Calculated properties

Cu$_3$Ag$_2$In (C2) by SevenNet-0 (machine-learned potential) (remark: doubtful: it relaxed to a cell whose proportions differ from the given one's by over 8%) → shear modulus (Hill average) 17.75 GPa, Young's modulus (Hill average) 50.29 GPa, Poisson's ratio (Hill average) 0.416, longitudinal speed of sound in a polycrystal 3.664 km/s, transverse speed of sound in a polycrystal 1.388 km/s, elastic Debye temperature 187.4 K
RbZn$_2$Br$_5$ (C2) by DFT (PBEsol) → shear modulus (Hill average) 4.10 GPa, Young's modulus (Hill average) 10.62 GPa, Poisson's ratio (Hill average) 0.296, longitudinal speed of sound in a polycrystal 1.880 km/s, transverse speed of sound in a polycrystal 1.012 km/s
MnH₂ (Fm3̄m, cubic) by PET-OMat-S (machine-learned potential) → shear modulus (Hill average) 54.41 GPa, Young's modulus (Hill average) 137.1 GPa, Poisson's ratio (Hill average) 0.260, longitudinal speed of sound in a polycrystal 5.742 km/s, transverse speed of sound in a polycrystal 3.272 km/s, elastic Debye temperature 589.2 K
CsCdBiBr$_6$ (P312) by PET-OMAD-S (machine-learned potential) → shear modulus (Hill average) 4.58 GPa, Young's modulus (Hill average) 12.24 GPa, elastic constant C11 21.78 GPa, elastic constant C12 12.73 GPa, elastic constant C13 6.84 GPa, elastic constant C33 18.00 GPa
Ca$_2$TiSe$_4$ (Cmmm) by DFT (PBEsol) → shear modulus (Hill average) 25.57 GPa, Young's modulus (Hill average) 63.49 GPa, median energy of the optical transitions 2.818 eV, Poisson's ratio (Hill average) 0.242, longitudinal speed of sound in a polycrystal 4.342 km/s
ScNiGa$_5$ (P4/mmm) by SevenNet-0 (machine-learned potential) → shear modulus (Hill average) 11.17 GPa, Young's modulus (Hill average) 31.86 GPa, elastic constant C11 102.0 GPa, elastic constant C12 53.29 GPa, elastic constant C13 60.20 GPa, elastic constant C33 96.61 GPa
Sr$_2$AuPd$_3$Ga$_4$ (P$\bar{4}$m2) by PET-OMat-S (machine-learned potential) → shear modulus (Hill average) 15.29 GPa, Young's modulus (Hill average) 42.86 GPa, elastic constant C11 106.7 GPa, elastic constant C12 37.52 GPa, elastic constant C13 69.57 GPa, elastic constant C33 93.53 GPa
GaAl$_4$BAs$_6$ (P3m1) by DFT (PBEsol) → shear modulus (Hill average) 42.03 GPa, Young's modulus (Hill average) 106.5 GPa, elastic constant C11 133.6 GPa, elastic constant C12 47.97 GPa, elastic constant C13 40.52 GPa
PtCoAl (P63/mmc) by MACE-MPA-0 (machine-learned potential) → shear modulus (Hill average) 73.72 GPa, Young's modulus (Hill average) 198.8 GPa, energy relative to the C2/m structure 58.93 meV/atom, Poisson's ratio (Hill average) 0.348, longitudinal speed of sound in a polycrystal 5.214 km/s, transverse speed of sound in a polycrystal 2.516 km/s
Ba$_6$SnO$_8$ (Fm$\bar{3}$m), in the Sr$_6$SnO$_8$ lattice by DFT (PBEsol) → shear modulus (Hill average) 44.24 GPa, Young's modulus (Hill average) 121.7 GPa, elastic constant C11 280.0 GPa, elastic constant C12 103.2 GPa, elastic constant C44 26.74 GPa
Se2Te (C2) by rev-vdW-DF2 → shear modulus (Hill average) 19.12 GPa, Young's modulus (Hill average) 47.20 GPa, Poisson's ratio (Hill average) 0.234
FeMnSe$_3$ (P2$_1$/m) by PET-OMat-S (machine-learned potential) → shear modulus (Hill average) 27.60 GPa, Young's modulus (Hill average) 69.09 GPa, Poisson's ratio (Hill average) 0.252, longitudinal speed of sound in a polycrystal 3.666 km/s, transverse speed of sound in a polycrystal 2.112 km/s, elastic Debye temperature 263.2 K
KCdInCl$_6$ (P312) by PET-MAD-S 1.6+D3(BJ) (machine-learned potential) → shear modulus (Hill average) 8.25 GPa, Young's modulus (Hill average) 21.77 GPa, elastic constant C11 43.49 GPa, elastic constant C12 23.53 GPa, elastic constant C13 13.88 GPa, elastic constant C33 17.78 GPa
MnGeF$_4$ (R$\bar{3}$m) by rVV10 → shear modulus (Hill average) 22.86 GPa, Young's modulus (Hill average) 63.63 GPa, largest spin moment on one atom 4.443 μB, Poisson's ratio (Hill average) 0.392
InGaAl₅P₇ (R3m) by DFT (PBEsol) → shear modulus (Hill average) 43.96 GPa, Young's modulus (Hill average) 112.1 GPa, elastic constant C11 149.9 GPa, elastic constant C12 53.77 GPa, elastic constant C13 44.97 GPa
NiCo$_6$Ag (P4/mmm) by MACE-MPA-0 (machine-learned potential) → shear modulus (Hill average) 83.17 GPa, Young's modulus (Hill average) 215.7 GPa, elastic constant C11 252.5 GPa, elastic constant C12 145.1 GPa, elastic constant C13 142.0 GPa, elastic constant C33 231.9 GPa